Calculated properties

- dissociation of SiOC(CF3)(CHC(CF3)(O))* into hfac* and Si* on Ru(0001), hfac: hexafluoroacetylacetonate: harmonic transition-state theory on r2SCAN+rVV10//rev-vdW-DF2 (remark: the same calculation in rev-vdW-DF2 missed its lab check on barriers) log10(k_1/s⁻¹), forward step, T = 200 °C 6.7, log10(k_1/s⁻¹), forward step, T = 300 °C 7.8, log10(k_1/s⁻¹), forward step, T = 400 °C 8.5, log10(k_rev/s⁻¹) at 300 °C, per site at unit coverages 7.2
- *SiHCl → *SiH + *Cl over Mo(110): harmonic transition-state theory on r2SCAN+rVV10//rev-vdW-DF2 (remark: the same calculation in rev-vdW-DF2 missed its lab check on barriers; the barrier may be far too high, as the path may not begin at the reactant's lowest pose) log10(k_1/s⁻¹), forward step, T = 200 °C 6.8, log10(k_1/s⁻¹), forward step, T = 300 °C 7.7, log10(k_1/s⁻¹), forward step, T = 400 °C 8.3, log10(k_rev/s⁻¹) at 300 °C, per site at unit coverages -0.5